{"formula": "W2HfMoS4Se4", "case": "ultrathin sheet", "xc": "SCAN", "remark": "doubtful", "work function [eV]": 5.86}